H interstitial in an amorphous In-Ge mixed oxide (In:Ge = 5:1 by moles of metal), site-averaged by HISS + transition-state theory with r2SCAN prefactors (remark: a learned potential made the glass; not checked against measurements; only 5 of 18 sites gave a value; in r2SCAN it would probably ionise first at some sites) => log10(k/s⁻¹) for the lowest-barrier M–H → hydroxyl conversion at 100 °C, q = -1 3.2, log10(k/s⁻¹) for the lowest-barrier M–H → hydroxyl conversion at 250 °C, q = -1 5.9, log10(k/s⁻¹) for the lowest-barrier M–H → hydroxyl conversion at 400 °C, q = -1 7.4